Calculated properties

- AgHg2GaSe3S [Cm]: DFT (PBEsol) bulk modulus 56 GPa